DFT results

compound & case & functional & remark & result \\
\hline
CCHCHC* dissociation into CHCHC* and C* on Pt(111) & - & harmonic transition-state theory on RPBE//rev-vdW-DF2 & - & base-10 logarithm of the forward reaction rate constant in s⁻¹ at 200 °C -6.0; base-10 logarithm of the forward reaction rate constant in s⁻¹ at 300 °C -2.6; base-10 logarithm of the forward reaction rate constant in s⁻¹ at 400 °C -0.2; lg(k_rev/s⁻¹) at 300 °C, site-normalised, unit coverages 1.7 \\
reaction Ir(MeCp)(cod)* + O* → Ir(cyclo[C(CH2)CHCHCHCH])(cod)* + OH* on Ir(100) & cod: 1,5-cyclooctadiene & harmonic transition-state theory on optB88-vdW//rev-vdW-DF2 & the same calculation in rev-vdW-DF2 missed its lab check on barriers & log10(k_f/s⁻¹) at 200 °C, per site at unit coverages 8.5; log10(k_f/s⁻¹) at 300 °C, per site at unit coverages 9.1; log10(k_f/s⁻¹) at 400 °C, per site at unit coverages 9.6 \\
reaction Rh(EtCp)(cod)* → Rh(cyclo[CCH2CH2CHCHCH2CH2CH])(EtCp)* + H* on Rh(211) precovered with 7.3 CO per nm² & 1.78 nm² cell, cod: 1,5-cyclooctadiene & harmonic transition-state theory on RPBE//rev-vdW-DF2 & may be too fast, as any rise to the separated fragments isn't counted; the reactant is unbound in this method, so this means little & base-10 logarithm of the forward reaction rate constant in s⁻¹ at 200 °C 13.0; base-10 logarithm of the forward reaction rate constant in s⁻¹ at 300 °C 13.1; base-10 logarithm of the forward reaction rate constant in s⁻¹ at 400 °C 13.1 \\
reaction SiH4* + Cl* → SiH3* + HCl* on Ni-terminated δ-Ni2Si(100) (axes b < a < c) precovered with 5.7 Cl per nm² & A = 1.05 nm² & harmonic transition-state theory on rev-vdW-DF2 & this method missed its lab check on clean surfaces' barriers; the barrier may be too high, as the path starts above the reactants' lowest state & log10(k_f/s⁻¹) at 200 °C, per site at unit coverages -2.4; log10(k_f/s⁻¹) at 300 °C, per site at unit coverages 0.4; log10(k_f/s⁻¹) at 400 °C, per site at unit coverages 2.4 \\